## Zn3Se2Te [Imm2], -3% biaxial strain in the (001) plane
SevenNet-l3i5+D3(BJ) (machine-learned potential) results
strain energy per atom: 7.339 meV per atom
average in-plane stress (σ<sub>xx</sub> + σ<sub>yy</sub>)/2 (tensile > 0): -1.678 GPa

## RhScTe [F-43m, No. 216], (001)-plane biaxial strain: +2.25%, cell clamped out of plane
r2SCAN results
strain energy per atom: 16.71 meV per atom
average in-plane stress (σ<sub>xx</sub> + σ<sub>yy</sub>)/2 (tensile > 0): 5.470 GPa